* MgZnO2 (space group Pmc21), B on Mg's site, an ordered alloy: DD-RSH-CAM distance from the B atom to its nearest neighbour, O (charge +1) 1.52 Å, displacement of the B atom from the lattice site (charge +1) 0.03 Å